Calculated properties

Calculations on Mg replacing Hf near the interface of an amorphous HfO₂ layer on amorphous SiO₂ (0.2 Å into the amorphous SiO2 from interface 2, at a site bonded to 7 O) with TASK (remark: one site in one model; a metastable level in HSE06; includes a wider rearrangement of the stack; involves a charge at which the stack's own anions bond to each other; not converged with the cell's size; the same calculation in HSE06 missed its lab check) yield a 0/-1 trap level above the valence band edge of amorphous HfO₂ of 0.87 eV.
With r²SCAN+rVV10, we obtain for diamond(100)-(2×1), with one H on each dimer atom, after replacing 1.0 H per nm² by Br (1.01 nm² cell) (remark: this method missed its lab check on level shifts) a HOMO level of the slab's upper half relative to vacuum of -4.86 eV and a LUMO level of the upper half of the slab relative to vacuum of -1.06 eV.
Calculations on a slab model of the orthorhombic Pca21 HfO₂ (101) surface (free-standing, 5 cation layers) (polar axis c, bare) with HSE06 on r²SCAN+rVV10 geometries (remark: not checked against measurements; it may have no barrier to the lower form; only metastable; the k-mesh can miss a band edge) yield an Eea (positively polarised face) of 1.43 eV and an EA (negative polar face) of 3.16 eV.
With rev-vdW-DF2, we obtain for AlF₃* dissociation into AlF₂* and F* on Al-terminated Al₃Ta(110) with 8.6 preadsorbed C atoms per nm² (1.4 nm² cell) (remark: this method missed its lab check on clean surfaces' barriers; the layer has a lower arrangement that the search missed; the surface itself rearranges; counts from the reactant's rearranged layer; the top may be too high, as its layer is in a higher form than the reactant's; may include a further rebuilding of the surface; it binds differently on the clean surface) a ΔETS relative to the clean surface (gas-phase reference for both) of -0.77 eV.
Calculations on the band of the antisymmetric N-H stretch of NH2 bonded to Hf (the higher in wavenumber of 2 such; one mode per cell) at the reacting site before the step N-HfCl(NH2)2* + NH3 → N-Hf(NH2)3* + HCl (earlier: HfCl4 binds at N-H and loses Cl as HCl, then NH3 replaces the grafted group's Cl with NH2, releasing HCl (twice)) on β-Si3N4(0001) with 6.0 NH2 and 6.0 NH per nm² (1.5 nm² cell) with rev-vdW-DF2 (remark: such values missed their lab check in r2SCAN+rVV10) yield a harmonic wavenumber of 3476 cm^-1.
With DFT (r2SCAN), we obtain for GaP (F-43m) at 6.25% Cd occupancy of the Ga site (1.5×10²¹ Cd atoms per cm³) (periodic array of neutral dopants, at the undoped r2SCAN lattice) (remark: not checked against measurements) a change in the hole Fermi energy due to spin-orbit coupling (measured down from the valence band edge, rigid-band undoped host, same hole count) of 0.027 eV.
Calculations on an O atom (bonded to C, and to W of the surface) of intact adsorbed benzaldehyde on bare W(110) (coverage 0.88 per nm²) with r²SCAN+rVV10 yield a r(O-C) of 1.38 Å, an interatomic distance of the O-W bond (adsorbate to substrate) of 1.97 Å and a height relative to the topmost heavy atom of the surface before adsorption of 2.1 Å.
With HSE06 on r²SCAN geometries, we obtain for Ni on Ga's site at the Ga core of the perfect 60° dislocation in GaAs in F-43m (Burgers vector 1/2⟨110⟩, line along ⟨110⟩, glide plane (111), core structure: glide set, with a 5/7 ring and a single period, one defect per 16.0 Å of line) (remark: the same calculation in r2SCAN missed its lab check in Si; includes the potential of a charged line, which depends on the cell) a dislocation binding energy of the defect with charge -1, positive if attractive of 0.59 eV.
With transition-state theory on r²SCAN+rVV10, we obtain for an individual Al atom on the (110) surface of Cu (remark: this method missed its lab check on barriers; the prefactor is assumed, and may be tenfold off) a rate per path of the adatom exchange mechanism with a surface-layer atom at 25 °C of 3.7e+08 s⁻¹, a rate per path of the adatom exchange mechanism with a surface-layer atom at 100 °C of 2.3e+09 s⁻¹, a rate per path of the adatom exchange mechanism with a surface-layer atom at 250 °C of 1.9e+10 s⁻¹ and a rate per path of the adatom exchange mechanism with a surface-layer atom at 400 °C of 6.1e+10 s⁻¹.
With PBEsol at r²SCAN's lattice, we obtain for a H interstitial defect adjacent to a vacant Ca site (Hᵢ–Va_Ca) in cubic CaF₂ (charge -1, C2v symmetry, local vibrational mode: the 2nd highest of 4, an asymmetric F-H-F stretch) a harmonic wavenumber for a supercell of 72 lattice sites with single-k-point sampling of 1471 cm^-1.
With DFT-PBEsol, we obtain for Al migration by the vacancy mechanism in Pt in Fm-3m (path: the lowest for long-range travel, on Pt's site, paired with a vacancy of Pt) (remark: this method missed its lab check) a lowest principal component of the activation elastic dipole tensor, transition state minus the orientation average of the ground state (positive if the crystal expands) of 0.8 eV, an intermediate principal value of the saddle-point elastic dipole tensor relative to the orientation-averaged ground state (positive = expansive) of 1.7 eV and a largest eigenvalue of ΔPij = Pij(saddle) − ⟨Pij(ground state)⟩ averaged over orientations (positive for lattice expansion) of 9.1 eV.
With ωB97M-V/SMD//B3LYP-D4, we obtain for TS3 (aq.) of Si-N hydrolysis in cluster Si(NH₂)₃-NH₂ modelling Si3N4 under acid, H₃O⁺ (6 further explicit waters, etchant at 1 mol/L, associative path; at this point: 2 H transfers) a Si(central)–N(leaving) Wiberg index of 0.38, a charge of the central Si in Knizia's intrinsic atomic orbital scheme of 1.73 e and a partial charge on the leaving nitrogen from intrinsic atomic orbital analysis of -0.77 e.
Calculations on Co_5/ML-MoTe₂ (ML = monolayer) (lowest form found, unreacted with the surface) with r²SCAN+rVV10 (remark: this method missed its lab check; an atom lies within the surface; rests on an intact structure that is metastable against reacting with the surface; the reference is hcp Co, though this method puts fcc lower) yield an E/atom above the bulk metal of 2.00 eV.
Calculations on an O atom (bonded to 1 Ga and 3 Zn; 3.76 Å from the defect) at interstitial H (charge -1; as H on metal; nearest metals Ga at 1.5 Å, Ga at 3.3 Å, Zn at 3.3 Å, Ga at 3.3 Å and Ga at 3.4 Å) in amorphous oxide of Ga and Zn in the atomic ratio 2:1 with DFT (r2SCAN) (remark: such values missed their lab check; a learned potential made the glass; usually not the lowest form at this charge; includes a lasting rearrangement of the glass) yield a ¹⁷O C_Q of -2.02 MHz and an asymmetry ηQ of the quadrupole coupling tensor of 0.58.
With DD-r²SCAN, we obtain for Ti substituting for La (Ti_La) in hexagonal La₂O₃ in P3̄m1 (net spin 0 μB at charge +1 and 1 μB at charge 0) a donor level (+1/0) above Ev of 4.43 eV and a donor level (+1/0) below Ec of 1.60 eV.
With DFT-PBEsol, we obtain for the band of the torsion of CH3 bonded to N (mixed with the skeletal bend at Hf bonded to five N; rock of CH3 bonded to N; one mode per cell) at the reacting site after the step N-H* + Hf(NMe2)4 → N-Hf(NMe2)3* + HNMe2 on AlN(101̄0) surface with each top-layer Al capped by one NH₂ and each top-layer N by one H (0.9 nm² cell) (remark: not checked against measurements; the product may have lower forms; less sure, as it couples to atoms that were held; rough, from few k-points) an absolute IR intensity A per cell (E ∥ surface, both directions summed) of 24 km/mol.
With DFT (r2SCAN), we obtain for an O atom (bonded to 2 Ga and 2 Zn; 3.76 Å from the defect) at an O vacancy with one H 4.8 Å away (charge -1; as H on metal; the missing O was bonded to 1 In and 2 Zn; the metals nearest to the vacant site are In at 1.4 Å, Zn at 2.0 Å, Zn at 2.5 Å, Zn at 3.1 Å and Zn at 3.3 Å) in amorphous indium gallium zinc oxide with an atomic ratio of In:Ga:Zn = 1:1:2 (remark: not checked against measurements; a learned potential made the glass; metals trap two of the electrons, and in HSE06 such forms are almost never as stable as charge +1; without the cell's charged background, about 0.2 eV higher per unit of positive charge; with the core hole its sign may differ) an initial-state contribution to the O 1s binding energy shift from the average over O atoms in the defect-free film of 0.82 eV and a ΔEB(O 1s, initial state) with respect to the same site in the defect-free cell of 0.04 eV.
Calculations on one V adatom on free-standing monolayer 1H-MoS₂ with one Mo replaced by Nb with rev-vdW-DF2 on r²SCAN+rVV10 geometries (remark: not checked against measurements; assumes that the spin changes freely) yield an out-of-plane migration barrier through the layer from the landing site of 3.08 eV.
With PBE0-D3(BJ)/SMD//B3LYP-D4, we obtain for Si–O bond scission of Si(CH₃)₂–O by aqueous OH⁻ in cyclic Si(CH₃)₂O(SiH₂O)₃ (cluster model for a low-dielectric-constant organosilicate) (3 further explicit waters, etchant at 1 mol/L, associative path) (remark: this method missed its lab check; the change with temperature is unreliable) a log10 of the reaction rate per bond in 1/s from the Eyring equation at 80 °C with 1 M etchant of 0.3.
With DFT (r2SCAN), we obtain for a Ga atom (bonded to 4 O; 2.66 Å from the defect) at interstitial H (charge +1; as a hydroxyl; nearest metals Ga at 2.4 Å, Ga at 2.5 Å, In at 2.5 Å, Ga at 2.7 Å and Ga at 3.3 Å) in amorphous In-Ga oxide (In:Ga = 1:5) (remark: not checked against measurements; a learned potential made the glass; without the cell's charged background, about 0.2 eV higher per unit of positive charge; with the core hole its sign may differ) an initial-state contribution to the Ga 1s binding energy shift from the average over Ga atoms in the defect-free film of 0.14 eV and a ΔEB(Ga 1s, initial state) with respect to the same site in the defect-free cell of 0.16 eV.
With rev-vdW-DF2, we obtain for the reaction HfHCpN* → HfCpN* + H* on Hf/N-terminated HfN(100) a r(Hf···H) of the scissile bond in the transition structure of 3.43 Å, a modulus of the imaginary harmonic frequency of the transition structure on a rigid slab of 405 cm^-1, a net Bader charge of the adsorbate at the transition state of -1.08 e and a ΔE_ZPE‡ for the forward reaction of -0.07 eV.
Calculations on a Zn atom (bonded to 5 O; to 4 O without the defect; 3.85 Å from the defect) at interstitial H (charge -1; as a hydroxyl; nearest metals Ga at 2.4 Å, Ga at 2.6 Å, Zn at 2.7 Å, Ga at 2.8 Å and Ga at 2.8 Å) in amorphous oxide of Ga and Zn in the atomic ratio 1:1 with DFT (r2SCAN) (remark: not checked against measurements; a learned potential made the glass; metals trap two of the electrons; without the cell's charged background, about 0.2 eV higher per unit of positive charge; with the core hole its sign may differ) yield an initial-state contribution to the Zn 1s binding energy shift from the average over Zn atoms in the defect-free film of -0.35 eV and a ΔEB(Zn 1s, initial state) with respect to the same site in the defect-free cell of -0.46 eV.
Calculations on the gas-phase ligand exchange Ti(N(CH3)2)2Cl2 + Si2H6 → TiH(N(CH3)2)2Cl + SiH3SiH2Cl with ωB97M-V//ωB97X-D3(BJ) yield a κ_Eckart (highest TS, 100 °C) of 1, a κ_Eckart (highest TS, 200 °C) of 1, a κ_Eckart (highest TS, 300 °C) of 1 and a κ_Eckart (highest TS, 400 °C) of 1.
Calculations on a gallium dangling bond back-bonded to three nitrogen atoms near the interface of SiO₂ with the (11̄00) surface of GaN (0.7 Å into the GaN from interface 2, total charge 0, reaction: Ga• + HF → Ga-F + H) with DFT (r2SCAN) (remark: one path at one site in one model; an end point may not be fully relaxed; more than one step, with one saddle converged; not checked against measurements) yield a forward energy barrier of 1.40 eV and an Ea,rev of 0.62 eV.